First-principles data

Q: What does DFT (PBEsol) give for B2 C2 Ca1 (P4/mbm, no. 127)?
A: The net moment is 0.00 μB per atom.